Ga5P3AsSb (R3m) was studied in MACE-MPA-0 (machine-learned potential), where its G_Hill equals 34.81 GPa, its modulus of elasticity (Hill average) equals 89.29 GPa, its elastic stiffness c11 equals 114.7 GPa, its elastic stiffness c12 equals 42.20 GPa, its elastic stiffness c13 equals 41.58 GPa and its elastic stiffness c33 equals 137.3 GPa.
Within r2SCAN+rVV10, triclinic CaReBr5Cl (P1) (lattice fixed to that of CaMnBr5Cl) is found to have a maximum atom-resolved spin moment of 2.063 Bohr magnetons.
hexagonal ZrTiGe (P-62m) was studied in DFT-PBEsol, where its bulk resistivity at room temperature equals 36.9 micro-ohm cm.
rhombohedral VMo2CrO6 (R3) (at 4 GPa) was studied in DFT-PBEsol, where its min. optical phonon freq. at Γ (imag. as negative) equals 225.1 1/cm.
triclinic Sr5Ca3Ru2N8 (P1) was studied in SevenNet-0 (machine-learned potential), where its G_Hill equals 17.78 GPa, its modulus of elasticity (Hill average) equals 46.81 GPa, its maximum phonon frequency at Γ (simulation cell) equals 581.5 1/cm, its ν_H equals 0.316, its longitudinal sound velocity v_l (polycrystalline) equals 3.819 km/s and its v_t (polycrystal) equals 1.981 km/s.
Within MACE-MPA-0 (machine-learned potential), rhombohedral InCrO2 (R-3m) is found to have a G_Hill of 60.49 GPa, a modulus of elasticity (Hill average) of 156.5 GPa, an elastic stiffness c11 of 229.8 GPa, an elastic stiffness c12 of 78.33 GPa, an elastic stiffness c13 of 36.28 GPa and an elastic stiffness c33 of 391.9 GPa.
Within DFT (r2SCAN), half-Heusler TaIrGe (+2.4% biaxial strain in (110), no Poisson relaxation) is found to have an E_strain of 29.64 meV/atom and a half-trace of the in-plane stress tensor (compression negative) of 10.57 GPa.
Within HSE12, monoclinic Cd2VO4 (C2/m) is found to have an electron effective mass m* of 0.38 m_e.
Within DFT-PBEsol, tetragonal InGa2P2As (I-4m2) (at 1.5 GPa) is found to have a V/N of 22.2 A^3/atom.
Within LDA (VWN), La2O2Te (I4/mmm) is found to have a calculated direct gap E_g,dir of 2.070 eV.
CaC2-type BaO2 (uniaxial strain ∥ [110]: +1.5%) was studied in DFT (r2SCAN), where its min. optical phonon freq. at Γ (imag. as negative) equals 144.4 1/cm.
cubic Sr3NF3 (Pm-3m) was studied in DFT (LDA), where its elastic stiffness c44 equals 34.05 GPa, its ν_H equals 0.244, its longitudinal sound velocity v_l (polycrystalline) equals 5.546 km/s, its v_t (polycrystal) equals 3.226 km/s and its Θ_D (elastic) equals 404.6 K.
Within MS-B86bl, monoclinic Mg2ScPd2 (C2/m) is found to have a calculated band gap E_g of 0.00 eV.
Within hybrid DFT (HSE06), ZnN6 (C2) (+2% uniaxial strain along [100]) is found to have a calculated band gap E_g of 4.93 eV.
Within DFT-PBEsol, AgCuZnSiS4 (I-4) is found to have a bulk modulus B of 83 GPa.
Within DFT (r2SCAN), trigonal Zr4V2C3 (P31m) (lattice fixed to that of Nb4V2C3) is found to have a density of states within about 0.2 eV of the Fermi energy of 0.676 states/eV per atom.